DFT results

Calculations on PtZnPb2O6 [R3] (R3 order with 74% unlike pairs) with MACE-MPA-0 (machine-learned potential) yield an energy relative to the R3 ordering with 68% unlike pairs of -12.98 meV/atom.